First-principles data

Crystal & Case & Functional & Remark & Result \\
\hline
amorphous InGaZnO_x (In/Ga/Zn molar ratio 1/3/6) & Zn atom (bonded to 4 O; 3.12 Å from the defect) at interstitial H (charge -1; as a hydroxyl; nearest metals Ga at 2.3 Å, Zn at 2.4 Å, Zn at 2.5 Å, Zn at 2.6 Å and Zn at 2.6 Å) & LAK on r2SCAN geometries & such values missed their lab check; a learned potential made the glass; metals trap two of the electrons, and in HSE06 such forms are almost never as stable as charge +1; includes a lasting rearrangement of the glass & ⁶⁷Zn quadrupole coupling constant (C_Q) 18.8 MHz \\
amorphous InGaZnO$_4$ & Zn atom (bonded to 5 O at 1.94 to 2.40 Å), defect-free, quenched sample 1 & HSE06 on r2SCAN geometries & such values missed their lab check; a learned potential made the glass & ⁶⁷Zn quadrupole coupling constant (C_Q) -17.5 MHz \\
a-In-Zn-O (cation ratio In:Zn = 1:3) & Zn atom (bonded to 4 O at 1.89 to 2.04 Å) (the higher in coupling of 2 such), defect-free, quenched sample 3 & r2SCAN meta-GGA & such values missed their lab check; a learned potential made the glass & ⁶⁷Zn quadrupole coupling constant (C_Q) -18.8 MHz; quadrupole asymmetry parameter η 0.58 \\
amorphous In-Ga-Zn oxide (In:Ga:Zn = 5:1:6) & Zn atom (bonded to 4 O; to 5 O without the defect; 2.93 Å from the defect) at an O vacancy (charge 0; the missing O was bonded to 1 In and 3 Zn; nearest metals In at 1.5 Å, Zn at 1.5 Å, Zn at 2.4 Å, Zn at 2.9 Å and In at 3.5 Å) & HSE06 on r2SCAN geometries & such values missed their lab check; a learned potential made the glass; it may ionize in a larger cell & ⁶⁷Zn quadrupole coupling constant (C_Q) -33.5 MHz \\
amorphous InGaZnO_x (In/Ga/Zn molar ratio 1/1/4) & Zn atom (bonded to 4 O; 3.77 Å from the defect) at an O vacancy holding one H (charge +1; as H on metal; the missing O was bonded to 4 Zn; nearest metals Zn at 1.9 Å, Zn at 2.1 Å, Zn at 2.4 Å, Zn at 2.8 Å and Zn at 2.9 Å) & HSE06 on r2SCAN geometries & such values missed their lab check; a learned potential made the glass & ⁶⁷Zn quadrupole coupling constant (C_Q) 21.8 MHz \\
amorphous InGaZnO_x (In/Ga/Zn molar ratio 1/3/2) & Zn atom (bonded to 4 O at 1.91 to 2.42 Å), defect-free, quenched sample 5 & r2SCAN meta-GGA & such values missed their lab check; a learned potential made the glass & ⁶⁷Zn quadrupole coupling constant (C_Q) 38.0 MHz; quadrupole asymmetry parameter η 0.38 \\
amorphous InGaZnO_x (In/Ga/Zn molar ratio 1/1/2) & Zn atom (bonded to 4 O; to 3 O without the defect; 3.18 Å from the defect) at an O vacancy (charge 0; the missing O was bonded to 2 Ga and 1 Zn; nearest metals Ga at 1.4 Å, Ga at 1.4 Å, Zn at 2.1 Å, In at 3.1 Å and Zn at 3.2 Å) & LAK on r2SCAN geometries & such values missed their lab check; a learned potential made the glass & ⁶⁷Zn quadrupole coupling constant (C_Q) -31.0 MHz \\
a-In-Zn-O (cation ratio In:Zn = 1:5) & Zn atom (bonded to 4 O at 1.93 to 2.13 Å), defect-free, quenched sample 1 & HSE06 on r2SCAN geometries & such values missed their lab check; a learned potential made the glass & ⁶⁷Zn quadrupole coupling constant (C_Q) -21.6 MHz \\
amorphous InGaZnO_x (In/Ga/Zn molar ratio 2/1/1) & Zn atom (bonded to 5 O at 2.01 to 2.15 Å), defect-free, quenched sample 1 & HSE06 on r2SCAN geometries & such values missed their lab check; a learned potential made the glass & ⁶⁷Zn quadrupole coupling constant (C_Q) -8.6 MHz \\
amorphous InGaZnO_x (In/Ga/Zn molar ratio 3/1/2) & Zn atom (bonded to 4 O; 3.78 Å from the defect) at interstitial H (charge +1; as a hydroxyl; nearest metals Zn at 2.5 Å, In at 2.7 Å, Ga at 2.8 Å, Ga at 3.0 Å and In at 3.1 Å) & LAK on r2SCAN geometries & such values missed their lab check; a learned potential made the glass; the structure isn't a minimum in HSE06; the sign means little, as η is near 1 & ⁶⁷Zn quadrupole coupling constant (C_Q) -18.4 MHz \\
amorphous InGaZnO_x (In/Ga/Zn molar ratio 1/2/1) & Zn atom (bonded to 3 O; to 4 O without the defect; 1.91 Å from the defect) at an O vacancy (charge 0; the missing O was bonded to 1 In, 2 Ga and 1 Zn; nearest metals Ga at 1.6 Å, In at 1.6 Å, Zn at 1.9 Å, Ga at 3.2 Å and Ga at 3.2 Å) & r2SCAN meta-GGA & such values missed their lab check; a learned potential made the glass; includes a lasting rearrangement of the glass & ⁶⁷Zn quadrupole coupling constant (C_Q) 32.8 MHz; quadrupole asymmetry parameter η 0.29 \\